Computed values

| crystal | symmetry | method | low-frequency dielectric constant |
|---|---|---|---|
| Mg2CdZn3O6 | P3m1 | GGA-PBEsol | 19.7 |